Ni3Ag2Cu2 (C2/m), on the lattice of Pd3Ag2Cu2
functional: PET-OMat-S (machine-learned potential)
shear modulus (Hill average): 22.56 GPa
Young's modulus (Hill average): 59.23 GPa
Poisson's ratio (Hill average): 0.313
longitudinal speed of sound in a polycrystal: 3.182 km/s
transverse speed of sound in a polycrystal: 1.660 km/s
elastic Debye temperature: 224.0 K